Computed values

Ba4Pt2AuZn (space group P-6m2) by vdW-DF3-opt1 -> formation energy per atom -0.58 eV per atom